Simulation summary

1T-HfSe2 (space group P-3m1), at 2 GPa by PET-OMat-S+D3(BJ) (machine-learned potential) (remark: without LO-TO splitting) → maximum zone-center phonon frequency (no LO-TO splitting) 227 cm^-1
AuAg₄ (space group R3̄m) by EAM (force field) (remark: without LO-TO splitting) → maximum zone-center phonon frequency (no LO-TO splitting) 164 cm^-1